Calculated properties

With r2SCAN+rVV10, we obtain for a Pca2_1-phase Hf0.5Zr0.5O2(001) slab between two TaC(001) contacts held at the same potential (8 cation planes thick, ordered alloy, rock-salt TaC strained to fit the film, abrupt single-domain model, polarization counted from cubic fluorite, at the interface that the polarization points toward) (remark: not checked against measurements; the electrode is strained by up to 5.3%) an areal number density of film Hf to electrode Ta contacts of 15.1 per nm², a minimum d(Hf–Ta) across the interface (film Hf, electrode Ta) of 3.19 Å and a mean contact distance d(Hf_film–Ta_electrode) of 3.52 Å.